Simulation summary

At the HISS level, interstitial H in amorphous InGaZnO4 (64 sampled sites that can trap electrons, Fermi level at the conduction band minimum) (remark: a learned potential made the glass) shows a share of sites whose stable charge is +1 of 95 % and a share of sites whose stable charge is -1 of 5 %. At the CCSD(T)//ωB97X-D3(BJ) level, the gas-phase dissociative ionization e⁻ + AlMe2Ph → AlMePh⁺ + CH3 + 2 e⁻ (remark: not checked against measurements) shows a thermochemical threshold energy at 0 K of 9.68 eV. According to PBEsol, tetragonal (P42/nmc) HfO2:La with La at a cation-site fraction of 6.25% and compensating V_O at an O-site fraction of 1.56% (epitaxially strained to the (111) plane of the polar phase at -2% biaxial strain, in its own lowest-energy orientation, single Hf30La2O63 SQS) (remark: not checked against measurements; the tetragonal cell is distorted, and is tetragonal only on average) has a shortest edge of the pseudocubic cell of 5.076 Å, a middle edge of the pseudocubic cell of 5.099 Å and a longest edge of the pseudocubic cell of 5.147 Å. At the optB88-vdW//rev-vdW-DF2 level, the reaction AlH(CH3)Cl* → AlH(CH3)* + Cl* on Al-terminated Al3Ti(110) (remark: this method puts whole depositions too far uphill) shows a reaction energy (each species adsorbed separately) of 0.23 eV. At the r2SCAN level, an H atom (neighbours In at 1.82 Å (which has 5 O), In at 1.97 Å (4 O); nearest O at 2.63 and 2.90 Å) at an O vacancy holding two H (charge 0; as two H on metals; the missing O was bonded to 4 In; nearest metals In at 1.9 Å, In at 2.2 Å, In at 2.4 Å, In at 2.4 Å and Ga at 3.4 Å) in amorphous indium gallium zinc oxide with an atomic ratio of In:Ga:Zn = 3:1:2 (remark: such values missed their lab check, which had only other elements; a learned potential made the glass) shows a quadrupole coupling C_Q of ²H of 0.066 MHz and a field-gradient asymmetry η of 0.10. At the rev-vdW-DF2 level, a H monomer on the bare TiN(111) surface with Ti termination (remark: the program warned about an electronic state) shows a distance to the nearest Ti atom (at its lowest site) of 1.98 Å, a height above the clean surface's outermost atom (at its lowest site) of 1.00 Å, a Bader charge (at its lowest site) of -0.68 e and a magnitude of its Hirshfeld spin moment (at its lowest site) of 0.02 μB. At the rev-vdW-DF2 level, MoO2Cl2 on clean Ni(111) (adsorbed as the whole molecule, 1.20 per square nanometre) (remark: at best metastable, as a reacted form is lower in r2SCAN+rVV10) shows a shortest bond from adsorbate Mo to surface Ni of 2.40 Å. According to r2SCAN-D4//ωB97X-D3(BJ), the gas-phase dissociative ionization e⁻ + LiCp → Li⁺ + Cp + 2 e⁻ (remark: not checked against measurements) has a thermochemical threshold energy at 0 K of 8.86 eV. According to transition-state theory on rev-vdW-DF2//r2SCAN+rVV10, the reaction PH3(g) → PH2* + H* (dissociative adsorption) at two bonded surface atoms (bare Ge and bare Ge) on otherwise H-covered Si(110) (1.25 nm² cell) (remark: r2SCAN+rVV10 missed its lab check on barriers) has a log10 of the rate constant of crossing the barrier in s⁻¹ (from the adsorbed state, 800 °C) of 9.0 and a log10 of the rate constant of crossing the barrier in s⁻¹ (from the adsorbed state, 1000 °C) of 9.5. At the r2SCAN+rVV10 level, Rh adatom on freestanding 1H-MoS2 (monolayer) with one Mo atom substituted by Nb (TS for passing through the sheet) shows a distance from the sheet's mid-plane of 0.35 Å, a Bader charge of Rh of 0.07 e, a Hirshfeld moment of Rh of 0.00 μB, a net spin moment of 0 μB, a shortest Rh-S distance of 2.24 Å and a shortest Rh-Mo distance of 2.32 Å. According to PBEsol on HSE06 geometries, an O monovacancy in theta-Al2O3 (charge +1, spin 1/2, on the O site with 3 Al at a mean 1.83 Å, about Cs symmetry, nucleus: Al with 3 O at 1.74 to 1.77 Å, with the most spin) (remark: this charge is never the stable one) has a quadrupole coupling eQVzz/h of ²⁷Al of 10.9 MHz and a net spin on the atom (in its Voronoi cell) of 0.397 electrons. At the HSE06 level, layer-ordered wurtzite GaN with Sc on 25% of cation sites, filling one basal plane after the next adjacent one (unstrained Ga36Sc12N48 supercell) shows a lattice constant a of 3.259 Å and a lattice constant c of 5.267 Å.